Computed values

Compound	Space group	Method	Formation energy [eV/atom]
Be3P2	P42/nmc	r2SCAN meta-GGA	-0.33